Calculated properties

| Compound | Case | Functional | Remark | Bader charge of Al (ground state) [e] | Bader charge of Al (with the core hole, counting its charge) [e] |
|---|---|---|---|---|---|
| amorphous Al2O3 surface with OH at an areal density of 7.2 nm⁻² | surface Al atom (bonded to 5 O, and to O of the adsorbate; 2.0 Å below the adsorbate-free surface's top heavy atom) beside intact adsorbed SiMe3(OH), surface coverage 0.90 nm⁻² | r²SCAN on r²SCAN+rVV10 geometries | one small patch, and a learned potential made the glass; the surface is metastable, as it has a lower form | 2.53 | 2.98 |